{"compound": "LiAg4Zn4", "space_group": "I4/mmm", "method": "r²SCAN", "heat of formation [eV/atom]": -0.08}
{"compound": "Ta2Ti3C5", "space_group": "Immm", "method": "r²SCAN", "heat of formation [eV/atom]": -0.99}
{"compound": "MgHfIr2", "space_group": "P4/mmm", "method": "LDA", "remark": "doubtful: it includes the strain energy of another functional's geometry", "heat of formation [eV/atom]": -0.83}
{"compound": "Hf3ZrNi2Ge2Si2", "space_group": "Cm", "method": "BEEF-vdW", "remark": "doubtful: it includes the strain energy of another functional's geometry", "heat of formation [eV/atom]": -0.77}